Relaxed structures from a DFT study of interstitial O near the interface of Al2O3 on Ge(001)

They can include metastable forms and reference structures, such as a clean host or a free molecule. Learned potentials proposed many of the starting structures, and made any amorphous part.

A periodic cell (Al52Ge96H4O91, charge -1, net moment 1 μB), relaxed in r2SCAN:
243
Lattice="11.3521 0 0 0 11.3521 0 0.9681 0.4424 29.8057" pbc="T T T"
O 8.572 8.625 0.092
O 5.09 2.682 0.444
Ge 5.121 10.397 0.532
Ge 2.137 1.791 0.684
Ge 7.67 1.153 0.781
Ge 10.723 4.722 0.791
Ge 1.335 6.281 0.793
Ge 7.509 7.304 0.84
Ge 10.024 9.474 0.89
Ge 3.388 5.314 1.823
Ge 3.343 0.075 1.954
Ge 6.136 2.612 1.974
Ge 0.354 2.878 2.035
Ge 8.927 5.715 2.095
Ge 0.398 8.216 2.065
Ge 5.872 8.607 2.07
Ge 8.957 11.169 2.264
Ge 7.339 4.324 3.346
Ge 4.376 7.07 3.333
Ge 1.78 9.937 3.299
Ge 4.604 1.449 3.521
Ge 10.308 1.442 3.475
Ge 1.817 4.279 3.47
Ge 10.228 7.121 3.629
Ge 7.37 9.877 3.575
Ge 8.777 2.87 4.801
Ge 5.929 5.771 4.776
Ge 3.112 8.542 4.83
Ge 0.399 11.37 4.827
Ge 3.163 2.867 4.915
Ge 0.326 5.634 4.903
Ge 5.993 11.374 4.931
Ge 8.804 8.534 5
Ge 1.766 1.431 6.314
Ge 7.416 1.465 6.306
Ge 4.591 4.32 6.269
Ge 10.212 4.26 6.274
Ge 1.708 7.128 6.286
Ge 7.358 7.089 6.317
Ge 4.531 9.948 6.279
Ge 10.279 9.998 6.288
Ge 0.292 2.861 7.685
Ge 5.986 2.9 7.703
Ge 3.155 5.724 7.686
Ge 8.816 5.691 7.701
Ge 0.298 8.55 7.709
Ge 5.96 8.56 7.7
Ge 3.17 11.376 7.726
Ge 8.859 11.416 7.711
Ge 4.569 1.477 9.136
Ge 10.247 1.486 9.144
Ge 1.711 4.312 9.104
Ge 7.413 4.3 9.124
Ge 10.21 7.141 9.133
Ge 4.542 7.16 9.112
Ge 1.713 9.983 9.105
Ge 7.393 9.996 9.11
Ge 3.096 2.87 10.534
Ge 5.994 5.757 10.484
Ge 3.111 8.575 10.512
Ge 8.792 8.579 10.546
Ge 11.686 11.425 10.519
Ge 8.816 2.897 10.553
Ge 11.661 5.744 10.551
Ge 6.021 11.45 10.56
Ge 4.56 4.338 11.837
Ge 4.511 10.026 11.884
Ge 10.229 10.057 11.897
Ge 1.689 1.467 12.025
Ge 7.44 1.511 12.034
Ge 10.256 4.293 11.961
Ge 1.699 7.218 11.982
Ge 7.349 7.161 11.968
Ge 5.936 2.999 13.324
Ge 3.18 5.737 13.262
Ge 8.831 5.736 13.331
Ge 5.874 8.629 13.313
Ge 11.627 8.722 13.363
Ge 3.148 11.39 13.409
Ge 8.957 11.469 13.426
Ge 11.559 2.824 13.47
Ge 1.801 4.286 14.646
Ge 7.345 10.07 14.613
Ge 10.186 7.271 14.693
Ge 4.645 1.465 14.75
Ge 7.442 4.307 14.786
Ge 4.467 7.181 14.759
Ge 1.63 10.137 14.925
Ge 10.12 1.6 15.149
Ge 11.763 5.855 15.837
Ge 6.461 0.488 15.995
Ge 6.251 6.048 15.998
Ge 8.557 8.563 16.028
Ge 3.105 2.784 16.117
Ge 2.774 8.354 16.146
Ge 7.949 2.471 16.369
Ge 0.559 0.447 16.568
O 7.451 7.239 16.689
O 1.482 7.059 16.821
H 11.052 5.166 17.015
O 1.755 1.922 17.109
O 6.375 3.179 17.385
O 9.097 9.508 17.37
H 5.961 11.499 17.384
O 3.572 9.13 17.462
O 3.571 3.562 17.656
O 5.749 5.87 17.73
O 8.706 2.356 18.065
O 11.679 11.04 18.101
O 6.467 9.186 18.182
Al 5.234 4.242 18.401
Al 6.586 7.376 18.53
Al 1.826 3.174 18.575
Al 0.982 6.784 18.576
Al 4.774 9.21 18.677
O 1.68 5.117 18.803
Al 7.047 2.465 18.974
O 11.395 3.093 19.002
Al 8.325 9.412 18.971
O 5.753 1.357 19.231
O 1.247 8.356 19.178
O 10.739 6.237 19.324
O 8.125 7.614 19.376
Al 11.681 9.812 19.38
Al 9.851 2.254 19.554
O 5.054 7.721 19.576
O 6.616 4.002 19.751
O 4.355 4.783 19.839
O 10.043 9.211 19.825
O 4.441 10.455 19.891
Al 11.18 4.614 20.046
O 7.687 10.707 20.026
O 2.472 3.048 20.233
Al 6.006 11.348 20.191
O 8.097 1.932 20.347
Al 2.697 4.968 20.323
Al 9.777 7.481 20.293
O 10.227 0.75 20.604
O 9.749 3.779 20.707
O 1.341 10.75 20.688
O 2.954 6.628 21.048
Al 5.61 4.457 21.147
Al 3.086 10.552 21.058
O 1.051 5.021 21.279
Al 4.519 7.553 21.273
Al 8.485 0.372 21.367
Al 8.367 3.164 21.611
Al 11.603 0.475 21.664
O 5.646 6.166 21.68
O 11.181 7.463 21.697
O 8.781 7.018 21.773
Al 2.705 2.441 21.88
Al 1.401 6.679 21.898
O 3.448 0.716 22.011
O 3.49 9.072 21.965
O 6.267 11.599 21.961
O 4.55 3.327 22.088
O 6.254 8.576 22.055
Al 7.072 7.033 22.222
O 0.958 1.929 22.329
O 7.211 4.214 22.377
O 8.672 1.728 22.624
O 8.482 10.398 22.675
Al 4.921 0.691 23.042
Al 10.034 7.177 23.01
Al 6.749 9.91 23.098
O 11.262 10.941 23.175
O 2.55 3.293 23.518
O 1.784 6.735 23.549
Al 3.832 9.179 23.714
Al 4.269 3.503 23.835
O 5.111 10.46 23.83
O 7.382 6.481 23.875
Al 9.735 10.322 23.975
Al 0.868 2.707 24.051
Al 7.106 4.631 24.124
O 10.419 5.847 24.125
O 4.475 7.681 24.18
O 9.941 8.517 24.151
Al 8.783 1.896 24.34
O 4.856 1.888 24.357
O 10.264 2.9 24.38
O 5.283 4.801 24.571
O 2.592 10.097 24.646
Al 1.034 10.972 24.594
Al 12.147 5.995 24.669
O 7.321 2.851 24.774
O 7.143 9.162 24.802
O 9.009 11.623 25.021
O 1.302 1.288 25.095
O 12.108 4.295 25.155
Al 10.023 4.447 25.296
Al 4.838 6.459 25.296
Al 7.661 7.5 25.283
O 8.275 4.846 25.564
O 11.195 10.108 25.588
Al 10.652 8.327 25.901
O 11.953 7.098 26.03
Al 5.251 1.433 26.063
O 6.61 11.699 26.19
O 6.309 6.917 26.303
Al 6.459 9.945 26.29
O 3.51 6.07 26.381
O 9.009 7.669 26.393
Al 3.257 10.206 26.387
O 3.758 0.64 26.497
Al 7.493 3.512 26.528
O 2.71 3.187 26.588
Al 2.143 1.506 26.846
Al 8.408 11.691 26.778
Al 12.143 3.868 26.94
O 4.888 9.565 26.901
O 8.504 2.166 27.007
O 10.36 4.028 27.008
O 2.699 8.605 26.969
O 5.83 2.802 27.118
Al 1.997 6.997 27.204
O 1.707 11.025 27.232
O 7.942 9.952 27.345
Al 3.199 4.643 27.358
Al 11.295 10.566 27.473
O 11.943 2.221 27.553
O 10.712 8.905 27.639
O 10.015 11.742 27.595
O 1.568 5.244 27.705
Al 10.145 2.254 27.826
O 6.934 4.844 28.011
Al 8.995 8.645 27.986
Al 6.56 6.65 28.066
Al 3.937 8.502 28.374
Ge 5.724 3.731 28.688
O 4.168 4.423 28.751
O 5.26 7.452 28.811
O 2.55 7.285 28.926
O 8.028 7.375 28.876
O 2.647 1.33 29.003
H 5.663 10.356 28.975
Al 2.209 10.989 29.011
H 11.053 4.822 29.265
O 11.839 10.691 29.325
O 3.399 9.852 29.384
O 9.648 2.502 29.502
O 7.461 0.523 29.753

A periodic cell (Al52Ge96H4O91), relaxed in HSE06:
243
Lattice="11.3521 0 0 0 11.3521 0 0.9681 0.4424 29.8057" pbc="T T T"
O 8.493 8.756 0.097
Ge 2.006 2.4 0.278
Ge 4.503 4.08 0.529
O 3.814 2.135 0.58
Ge 7.51 1.518 0.691
Ge 10.599 4.866 0.795
Ge 1.128 6.488 0.765
Ge 7.315 7.576 0.838
Ge 9.903 9.664 0.868
Ge 3.138 5.643 1.93
Ge 0.354 3.044 2.042
Ge 6.135 2.983 2.063
Ge 8.808 5.896 2.124
Ge 0.284 8.389 2.059
Ge 3.978 10.736 2.103
Ge 8.759 11.363 2.144
Ge 5.707 8.842 2.287
Ge 1.88 9.887 3.269
Ge 4.8 1.371 3.447
Ge 10.353 1.422 3.372
Ge 1.87 4.265 3.522
Ge 7.503 4.356 3.505
Ge 4.538 7.048 3.461
Ge 10.261 7.164 3.639
Ge 7.44 9.96 3.648
Ge 3.275 2.767 4.841
Ge 8.959 2.88 4.844
Ge 0.484 11.377 4.758
Ge 0.394 5.679 4.913
Ge 6.037 5.719 4.896
Ge 3.149 8.492 4.877
Ge 6.114 0.086 5.031
Ge 8.88 8.571 5.024
Ge 1.818 1.435 6.285
Ge 4.632 4.257 6.277
Ge 10.323 4.287 6.312
Ge 1.755 7.125 6.345
Ge 4.604 9.959 6.272
Ge 10.369 10.028 6.283
Ge 7.549 1.51 6.36
Ge 7.424 7.141 6.357
Ge 0.384 2.873 7.704
Ge 6.065 2.903 7.731
Ge 3.211 5.693 7.699
Ge 8.884 5.712 7.712
Ge 0.349 8.57 7.733
Ge 6.011 8.587 7.73
Ge 3.217 11.372 7.708
Ge 8.959 11.429 7.74
Ge 4.632 1.463 9.13
Ge 1.782 4.306 9.138
Ge 7.475 4.32 9.137
Ge 4.599 7.152 9.113
Ge 1.776 9.993 9.115
Ge 7.465 10.01 9.121
Ge 10.33 1.501 9.164
Ge 10.268 7.15 9.152
Ge 3.167 2.854 10.545
Ge 6.053 5.766 10.494
Ge 3.164 8.567 10.512
Ge 0.403 11.43 10.533
Ge 8.872 2.903 10.558
Ge 0.363 5.743 10.563
Ge 8.841 8.579 10.561
Ge 6.079 11.447 10.568
Ge 4.618 4.337 11.838
Ge 4.566 10.018 11.882
Ge 10.282 10.062 11.893
Ge 1.75 1.465 12.037
Ge 7.49 1.514 12.037
Ge 10.307 4.292 11.97
Ge 1.746 7.219 11.988
Ge 7.397 7.162 11.985
Ge 5.978 2.993 13.329
Ge 3.223 5.729 13.259
Ge 8.881 5.733 13.338
Ge 5.912 8.622 13.321
Ge 11.666 8.722 13.362
Ge 3.197 11.375 13.409
Ge 9.01 11.472 13.42
Ge 11.6 2.813 13.469
Ge 1.833 4.282 14.638
Ge 7.396 10.069 14.594
Ge 4.675 1.459 14.75
Ge 10.22 7.279 14.697
Ge 7.47 4.316 14.781
Ge 4.491 7.18 14.759
Ge 1.667 10.132 14.919
Ge 10.143 1.608 15.148
Ge 11.798 5.857 15.832
Ge 6.497 0.476 15.975
Ge 6.276 6.05 15.996
Ge 8.573 8.555 16.033
Ge 3.115 2.767 16.111
Ge 2.785 8.339 16.149
Ge 7.926 2.486 16.363
Ge 0.577 0.434 16.55
O 7.468 7.238 16.669
O 1.508 7.053 16.815
H 11.075 5.172 17.006
O 1.76 1.907 17.081
O 6.351 3.167 17.355
O 9.09 9.494 17.377
H 6.024 11.481 17.372
O 3.578 9.119 17.454
O 3.56 3.557 17.638
O 5.77 5.862 17.715
O 8.682 2.358 18.034
O 11.687 10.998 18.059
O 6.456 9.159 18.181
Al 5.218 4.239 18.384
Al 6.575 7.362 18.54
Al 1.809 3.168 18.552
Al 0.959 6.771 18.572
Al 4.766 9.19 18.676
O 1.652 5.104 18.786
Al 7.01 2.43 18.944
O 11.377 3.079 18.962
Al 8.321 9.382 18.974
O 5.75 1.282 19.166
O 1.223 8.34 19.165
O 10.717 6.226 19.312
O 8.113 7.589 19.377
Al 11.659 9.792 19.361
Al 9.828 2.246 19.517
O 5.037 7.7 19.569
O 6.558 3.957 19.724
O 4.33 4.813 19.802
O 10.028 9.183 19.828
O 4.422 10.418 19.897
Al 11.162 4.596 20.008
O 7.67 10.673 20.02
O 2.457 3.041 20.2
Al 5.989 11.314 20.181
O 8.067 1.91 20.308
Al 2.672 4.952 20.307
Al 9.75 7.455 20.312
O 10.216 0.724 20.532
O 9.719 3.763 20.649
O 1.317 10.721 20.67
Al 5.574 4.464 21.117
O 2.907 6.608 21.05
Al 3.058 10.514 21.053
Al 8.486 0.346 21.319
O 1.021 4.988 21.253
Al 4.476 7.531 21.253
Al 11.576 0.468 21.617
Al 8.341 3.155 21.562
O 5.603 6.162 21.686
O 11.117 7.402 21.705
Al 2.676 2.426 21.845
O 8.719 7.026 21.803
Al 1.348 6.634 21.896
O 6.223 11.569 21.946
O 3.407 0.695 21.973
O 4.503 3.348 22.035
O 3.464 9.036 21.979
O 6.195 8.553 22.094
O 0.918 1.927 22.278
O 7.206 4.248 22.314
Al 7.017 7.021 22.269
O 8.741 1.706 22.533
O 8.435 10.383 22.657
Al 4.871 0.657 23.008
Al 9.975 7.171 23.034
Al 6.705 9.902 23.1
O 11.223 10.931 23.129
O 2.513 3.287 23.466
O 1.689 6.713 23.55
Al 3.806 9.143 23.733
Al 4.231 3.51 23.779
O 5.068 10.443 23.827
O 7.318 6.482 23.939
Al 9.701 10.31 23.928
Al 0.82 2.749 23.982
Al 7.044 4.622 24.074
Al 8.806 1.872 24.241
O 10.309 5.856 24.195
O 9.933 8.529 24.154
O 4.787 1.882 24.26
O 10.229 2.935 24.349
O 4.406 7.678 24.338
O 7.325 2.797 24.543
O 5.231 4.82 24.497
Al 0.992 10.968 24.535
O 2.55 10.108 24.619
Al 12.055 6.003 24.689
O 7.067 9.148 24.837
O 1.24 1.302 25.007
O 8.992 11.615 24.966
O 12.103 4.299 25.105
Al 9.881 4.438 25.314
Al 4.835 6.409 25.382
Al 7.562 7.49 25.373
O 8.107 4.752 25.62
O 11.186 10.129 25.578
Al 10.621 8.351 25.906
Al 5.164 1.526 25.99
O 11.938 7.137 26.036
O 6.547 0.414 26.126
Al 7.286 3.276 26.298
Al 6.377 10.021 26.269
O 3.67 0.697 26.413
O 8.964 7.696 26.402
Al 3.2 10.261 26.352
O 6.268 6.877 26.467
O 2.654 3.222 26.612
O 3.618 6.051 26.6
Al 2.054 1.544 26.665
Al 8.367 11.717 26.703
O 5.659 2.993 26.786
O 8.476 2.174 26.896
Al 12.136 3.911 26.878
O 4.825 9.689 26.949
O 10.346 4.069 26.981
O 2.666 8.659 26.962
Al 2.011 7.014 27.197
O 1.654 11.109 27.227
O 7.864 10.027 27.328
Al 11.239 10.619 27.431
O 11.905 2.249 27.482
Al 3.208 4.595 27.492
O 9.958 0.437 27.559
O 10.63 8.97 27.635
Al 10.099 2.311 27.743
O 1.539 5.286 27.665
Al 8.907 8.709 27.942
Al 6.319 6.787 28.289
H 4.959 0.619 28.407
Al 3.847 8.698 28.398
O 6.278 5.147 28.926
O 2.46 7.41 28.93
O 7.894 7.537 28.919
O 5.148 7.765 29.017
Al 2.115 11.145 28.998
O 2.603 1.447 29.141
O 3.565 4.28 29.188
H 11.038 4.906 29.24
O 11.766 10.781 29.301
O 9.656 2.629 29.429
O 3.329 10.048 29.394
O 7.203 1.069 29.596
Ge 5.457 0.907 29.797

A periodic cell (Al52Ge96H4O91), relaxed in HSE06:
243
Lattice="11.3521 0 0 0 11.3521 0 0.9681 0.4424 29.8057" pbc="T T T"
O 8.493 8.791 0.088
O 4.116 2.347 0.232
Ge 4.674 3.992 0.572
Ge 7.427 1.455 0.848
Ge 1.084 6.466 0.757
Ge 10.413 5.012 0.853
Ge 7.223 7.696 0.85
Ge 9.921 9.672 0.873
Ge 3.11 5.534 1.817
Ge 11.39 3.091 2.023
Ge 3.862 10.866 1.996
Ge 0.289 8.392 2.071
Ge 6.141 2.98 2.217
Ge 8.66 6.028 2.163
Ge 5.572 8.93 2.246
Ge 8.736 11.315 2.209
Ge 1.844 9.954 3.255
Ge 10.223 1.457 3.439
Ge 1.766 4.202 3.398
Ge 4.448 7.04 3.368
Ge 4.696 1.388 3.471
Ge 7.485 4.409 3.583
Ge 10.211 7.206 3.648
Ge 7.351 9.931 3.653
Ge 3.168 2.784 4.823
Ge 3.097 8.498 4.827
Ge 0.42 11.412 4.753
Ge 8.882 2.899 4.926
Ge 0.349 5.657 4.851
Ge 5.947 5.765 4.882
Ge 6.044 0.092 5.021
Ge 8.812 8.582 5.045
Ge 4.545 4.279 6.246
Ge 1.761 1.438 6.295
Ge 10.304 4.295 6.321
Ge 1.698 7.123 6.295
Ge 4.554 9.942 6.255
Ge 10.306 10.053 6.276
Ge 7.457 1.512 6.382
Ge 7.365 7.136 6.364
Ge 0.348 2.876 7.721
Ge 5.972 2.918 7.717
Ge 3.148 5.709 7.685
Ge 8.836 5.7 7.703
Ge 0.293 8.565 7.696
Ge 5.964 8.589 7.731
Ge 3.17 11.359 7.692
Ge 8.897 11.437 7.744
Ge 4.58 1.452 9.118
Ge 1.75 4.306 9.145
Ge 7.416 4.309 9.121
Ge 4.553 7.147 9.106
Ge 10.226 7.14 9.129
Ge 1.729 9.973 9.092
Ge 7.423 10.001 9.125
Ge 10.285 1.497 9.164
Ge 3.142 2.847 10.543
Ge 8.812 2.888 10.543
Ge 6.014 5.764 10.491
Ge 8.8 8.548 10.547
Ge 3.12 8.56 10.501
Ge 0.366 11.413 10.518
Ge 11.669 5.738 10.553
Ge 6.035 11.442 10.559
Ge 4.605 4.316 11.841
Ge 10.228 4.299 11.941
Ge 4.528 10.009 11.871
Ge 10.261 10.014 11.864
Ge 1.733 1.442 12.018
Ge 7.449 1.497 12.036
Ge 7.366 7.146 11.995
Ge 1.715 7.202 11.977
Ge 3.196 5.708 13.241
Ge 5.882 8.621 13.314
Ge 11.57 2.821 13.386
Ge 5.971 2.987 13.352
Ge 8.816 5.691 13.371
Ge 11.638 8.69 13.357
Ge 3.196 11.372 13.415
Ge 8.94 11.373 13.373
Ge 1.766 4.271 14.592
Ge 4.512 7.125 14.734
Ge 10.193 7.245 14.69
Ge 7.342 10.043 14.653
Ge 4.687 1.45 14.77
Ge 7.482 4.215 14.867
Ge 1.701 10.054 14.898
Ge 10.286 1.397 14.993
Ge 11.773 5.839 15.846
Ge 6.552 0.542 16.01
Ge 3.013 2.718 16.025
Ge 6.299 6.002 15.996
Ge 8.565 8.512 16.043
Ge 2.813 8.269 16.144
Ge 8.341 2.301 16.178
Ge 0.64 0.321 16.538
O 7.496 7.166 16.697
O 1.509 7.016 16.822
H 11.071 5.143 17.027
O 1.725 1.835 17.05
H 6.117 0.261 17.439
O 3.569 9.095 17.445
O 9.111 9.442 17.384
O 6.178 3.318 17.481
O 3.376 3.615 17.528
O 5.639 5.933 17.675
O 8.721 2.459 17.921
O 6.454 9.125 18.139
O 11.657 10.965 18.064
Al 4.954 4.306 18.172
Al 1.785 3.165 18.539
Al 6.569 7.347 18.534
Al 0.983 6.745 18.599
Al 4.77 9.172 18.656
O 1.703 5.106 18.818
Al 6.982 2.503 18.856
O 11.39 3.072 18.957
Al 8.341 9.334 18.977
O 5.759 1.304 19.159
O 1.251 8.319 19.171
O 10.743 6.199 19.347
O 8.111 7.553 19.388
Al 11.672 9.758 19.371
Al 9.836 2.23 19.496
O 5.044 7.7 19.578
O 4.433 4.733 19.764
O 10.046 9.139 19.844
O 4.436 10.412 19.864
Al 11.152 4.562 20.05
O 7.67 10.608 20.008
O 8.153 1.788 20.1
O 6.879 3.841 20.075
Al 6.012 11.311 20.136
O 2.498 3.002 20.164
Al 2.741 4.893 20.315
Al 9.762 7.419 20.335
O 10.266 0.702 20.549
O 9.697 3.733 20.62
O 1.352 10.694 20.661
Al 3.093 10.498 21.036
Al 5.63 4.467 21.142
O 2.953 6.543 21.065
Al 8.506 0.358 21.242
Al 8.121 3.225 21.32
O 1.058 4.908 21.271
Al 4.503 7.52 21.257
Al 11.627 0.447 21.605
O 5.624 6.161 21.682
O 11.168 7.349 21.746
Al 2.702 2.427 21.84
O 8.746 7.035 21.839
Al 1.388 6.543 21.928
O 6.219 11.527 21.901
O 3.426 0.687 21.96
O 4.434 3.438 22.005
O 3.498 9.019 21.976
O 6.219 8.52 22.141
O 0.961 1.911 22.269
Al 7.042 6.98 22.319
O 8.53 1.772 22.4
O 7.213 4.28 22.449
O 8.461 10.418 22.638
Al 4.899 0.634 22.968
Al 10.006 7.177 23.067
Al 6.742 9.902 23.087
O 11.269 10.922 23.126
O 2.535 3.241 23.517
O 1.772 6.575 23.574
Al 3.863 9.133 23.725
Al 4.258 3.551 23.756
O 5.107 10.443 23.823
Al 0.81 2.754 23.943
Al 9.716 10.339 23.896
O 7.355 6.487 24
Al 8.797 1.892 24.08
O 4.884 1.921 24.158
O 10.253 2.91 24.2
Al 7.087 4.62 24.168
O 10.337 5.864 24.227
O 9.98 8.571 24.163
O 4.414 7.686 24.41
O 5.25 4.831 24.527
Al 1.035 10.944 24.519
O 2.609 10.116 24.62
O 7.396 2.771 24.672
Al 12.078 5.992 24.734
O 7.136 9.166 24.851
O 9.092 11.696 24.926
O 1.234 1.305 25.025
O 12.049 4.265 25.132
Al 9.949 4.359 25.25
Al 4.865 6.402 25.437
Al 7.602 7.508 25.415
O 11.288 10.156 25.622
O 8.198 4.738 25.683
Al 5.36 1.553 25.857
Al 10.652 8.408 25.923
O 6.679 0.422 26.048
O 11.983 7.225 25.992
O 3.869 0.658 26.237
Al 6.5 10.054 26.296
Al 3.363 10.224 26.33
Al 2.334 1.453 26.42
Al 7.349 3.291 26.419
O 9.01 7.739 26.438
O 6.308 6.876 26.496
Al 8.489 0.446 26.686
O 5.667 3.017 26.73
O 2.537 3.155 26.662
O 3.66 6.013 26.666
O 10.375 3.786 26.899
Al 12.134 3.877 26.947
O 2.738 8.687 26.966
O 4.95 9.681 26.97
O 8.382 2.163 27.214
Al 2.026 7.053 27.174
O 8.011 10.12 27.326
O 1.794 11.269 27.278
Al 11.351 10.669 27.443
O 10.176 0.613 27.47
O 1.475 5.353 27.513
Al 3.135 4.585 27.554
O 10.686 9.034 27.648
Al 10.044 2.364 27.999
Al 8.971 8.756 27.991
O 12.012 2.646 28.325
Al 6.347 6.775 28.318
H 5.028 0.618 28.369
Al 3.862 8.652 28.445
O 6.334 5.135 28.925
O 2.417 7.406 28.913
O 7.883 7.608 28.922
O 5.136 7.696 29.053
Al 2.184 11.132 29.092
O 3.041 4.113 29.22
H 10.941 5.072 29.255
O 11.808 10.777 29.291
O 3.37 9.991 29.422
O 9.583 2.668 29.649
O 7.23 0.91 29.74
Ge 5.449 1.107 29.73
O 2.691 1.306 29.662
Ge 1.895 2.848 29.679
